formula & case & theory & remark & bond length d(Al-F) [Å] & shortest Al–O bond length [Å] & largest bonded Al–O distance [Å] \\
\hline
am-Al$_2$O$_3$ with a surface F concentration of 7.2 at./nm² & surface Al atom (bonded to F and 3 O; 1.6 Å below the adsorbate-free surface's top heavy atom) beside intact adsorbed H2S, areal coverage of 0.90 per square nanometer & r²SCAN+rVV10 & one small patch, and a learned potential made the glass; the surface is metastable, as it has a lower form; a bond of the surface opens & 1.65 & 1.76 & 1.85 \\